DFT results

otherwise H-covered Si(001)-2×1, reaction Si3H8(g) → Si2H5* + SiH3* (dissociative adsorption) at the two atoms of one dimer (bare Si and bare Si), 2.36 nm² cell
functional: transition-state theory on rev-vdW-DF2//r2SCAN+rVV10
remark: r2SCAN+rVV10 missed its lab check on barriers; a lower path may exist
log10 of the rate of crossing the barrier in s⁻¹ (from the gas at 1 Torr, per free site, 400 °C): 0.2
log10 of the rate of crossing the barrier in s⁻¹ (from the gas at 1 Torr, per free site, 600 °C): 0.4
log10 of the rate of crossing the barrier in s⁻¹ (from the gas at 1 Torr, per free site, 800 °C): 0.5
log10 of the rate of crossing the barrier in s⁻¹ (from the gas at 1 Torr, per free site, 1000 °C): 0.6
log10 of the rate constant of crossing the barrier in s⁻¹ (from the adsorbed state, 400 °C): 8.8
log10 of the rate constant of crossing the barrier in s⁻¹ (from the adsorbed state, 600 °C): 9.8

amorphous carbon hydrogenated to 36 at.% H (model composition C96H54), one NH3 molecule
functional: transition-state theory on r2SCAN on r2SCAN+rVV10 geometries
remark: not checked against measurements; the glass is a bond-switching model; may hold only below about 10^4 Pa; for the intact gas, which may also react with the glass; uncertain by an order of magnitude or more; a real film may be far more permeable
log10 of the permeability in mol/(m s Pa) (dilute gas, 25 °C, median over 5 cells): -47.7

gaseous W(NH2)2, name: diamidotungsten
functional: ωB97M-V//ωB97X-D3(BJ)
remark: not checked against measurements
anion vertical detachment energy: 0.92 eV

clean monoclinic HfO2(-111) substrate after N2 adsorption, associative (non-dissociative) adsorption at 0.76 nm⁻²
functional: r2SCAN+rVV10
adsorption energy (negative if bound): -0.40 eV

Ta in place of one Pt atom 2.3 Å below the Pt(111) surface
functional: rev-vdW-DF2
height of Ta above the clean surface's top atoms: -2.18 Å
displacement of Ta from the lattice site: 0.12 Å
distance from Ta to the nearest Pt: 2.72 Å
Bader charge of Ta: 1.76 e
largest displacement of a host atom: 0.06 Å

imidazole adsorbed on amorphous Si3N4 with 4.3 NH2 and 4.3 NH per nm², associative (non-dissociative) adsorption at 0.86 nm⁻²
functional: rev-vdW-DF2//r2SCAN+rVV10
remark: not checked against measurements; one small patch, and a learned potential made the glass; the surface is metastable, as it has a lower form
adsorption energy (negative if bound): -0.90 eV

InF3 (01-12), ligand transfer F* + Hacac → acac* + HF, which hands acac to a top In atom (originally bonded to 6 F), 1.17 nm² supercell
functional: r2SCAN+rVV10
remark: not checked against measurements; the product has a lower form
reaction energy (from the separated reactants to the separated products): 0.32 eV
desorption energy of the gaseous product: 1.15 eV

non-crystalline In–Ga–Zn oxide with [In]:[Ga]:[Zn] = 2:1:2, O atom (bonded to 2 In and 1 Ga; 3.39 Å from the defect) at an O vacancy holding one H (charge -1; as H on metal; the missing O was bonded to 1 In, 1 Ga and 1 Zn; nearest metals Ga at 1.9 Å, Zn at 1.9 Å, In at 2.2 Å, In at 3.5 Å and Ga at 3.5 Å)
functional: r2SCAN meta-GGA
remark: not checked against measurements; a learned potential made the glass; it may ionize in a larger cell; metals trap two of the electrons, and in HSE06 such forms are almost never as stable as charge +1; without the cell's charged background, about 0.2 eV higher per unit of positive charge; with the core hole its sign may differ
initial-state O 1s binding-energy shift (relative to its element's mean in the defect-free film): -0.64 eV
initial-state O 1s binding-energy shift (relative to the same atom without the defect): -0.19 eV

gas-phase dissociation Ru(acac) → Ru + acac, acac: acetylacetonato
functional: ωB97M-V//ωB97X-D3(BJ)
remark: not checked against measurements; a ground state's spin is unsure; an atom's spin-orbit lowering may be too small
bond dissociation energy at 0 K: 3.47 eV

non-crystalline In–Ga–Zn oxide with [In]:[Ga]:[Zn] = 1:3:2, O atom (bonded to 1 In, 1 Ga and 1 Zn at 1.81 to 2.08 Å), undefected host, quenched structure no. 7
functional: r2SCAN with semicore states
remark: such values missed their lab check; a learned potential made the glass
quadrupole coupling C_Q of ¹⁷O: 4.29 MHz

Ta–O bond-breaking reaction of TaO(OH)2-OTaO(OH)2 (Ta2O5 cluster model) in water with NH2OH as the O-nucleophile, 3 extra explicit H2O, [etchant] = 1 M, incoming ligand coordinates to the metal first
functional: ωB97M-V/C-PCM//B3LYP-D4
remark: this method missed its lab check; includes the metal's uptake of water; the metal may hold too few waters; forms with a further bridge, which can be much lower, were left out
Gibbs energy of the reactant complex relative to the separated reactants (25 °C): -94.6 kJ/mol
Gibbs energy of the first transition state relative to the separated reactants (Ta-O forms and H transfer, 25 °C): -72.6 kJ/mol
Gibbs energy of the first intermediate relative to the separated reactants (with the bond whole and a new group other than water on the metal, 25 °C): -116.9 kJ/mol
Gibbs energy of the second transition state relative to the separated reactants (H transfer, 25 °C): -90.9 kJ/mol
Gibbs energy of the second intermediate relative to the separated reactants (with the bond whole and a new group other than water on the metal, 25 °C): -89.4 kJ/mol
Gibbs energy of the third transition state relative to the separated reactants (Ta-O breaks, 25 °C): -51.1 kJ/mol

(Li, Hf)-codoped w-GaN with Li on 2.08% and Hf on 4.17% of cation sites, unstressed, disorder represented by a single Ga45Hf2LiN48 quasirandom cell
functional: r2SCAN+rVV10
mean Born effective charge of Ga (perpendicular to c): 2.65 e
mean Born effective charge of Ga (along c): 2.78 e
mean Born effective charge of Hf (perpendicular to c): 3.42 e
mean Born effective charge of Hf (along c): 3.94 e
mean Born effective charge of Li (perpendicular to c): 0.94 e
mean Born effective charge of Li (along c): 1.02 e

gas-phase CCl2BrI fragmenting into CClBrI and atomic chlorine
functional: ωB97M-V//ωB97X-D3(BJ)
remark: not checked against measurements
bond dissociation energy at 0 K: 2.91 eV

layered hexagonal phase of GaN with a gadolinium cation fraction of 16.7%, constrained to stay flat, ε_xx = ε_yy = -2% referred to the wurtzite phase's (0001) plane, one SQS realization, Ga40Gd8N48
functional: HSE06 on r2SCAN+rVV10 geometries
remark: this method missed its lab check; 4f levels left out
computed band gap (counting any defect levels): 2.6 eV

aluminum(III) oxide, O recoil, corundum lattice, 190-atom box at 0 K, struck atom with 4 bonds to Al, knock-on direction tilted roughly 3° from [10-10], 39° from heading straight at a bonded atom, O atom 2.9 Å ahead lying 0.2 Å off the initial line of flight
functional: r2SCAN molecular dynamics
remark: this method missed its lab check in oxides; from the kinematics of one head-on collision with a free atom
minimum H ion energy to give the threshold recoil (for any lasting damage): 241 eV
minimum He ion energy to give the threshold recoil (for any lasting damage): 84.0 eV
minimum B ion energy to give the threshold recoil (for any lasting damage): 55.9 eV
minimum F ion energy to give the threshold recoil (for any lasting damage): 54.2 eV
minimum Ar ion energy to give the threshold recoil (for any lasting damage): 65.9 eV
minimum As ion energy to give the threshold recoil (for any lasting damage): 92.8 eV

cobalt disilicide [Fm-3m], niobium displaced off-center from the cobalt lattice site
functional: RPBE
remark: not checked against measurements
formation energy relative to that of Nb's most stable site (extreme Co-rich limit, where a native defect costs no energy): 1.74 eV
formation energy relative to that of Nb's most stable site (extreme Si-rich limit, where a native defect costs no energy): 0.83 eV
formation energy relative to that of Nb's most stable site (chemical potentials midway between their two extremes): 1.28 eV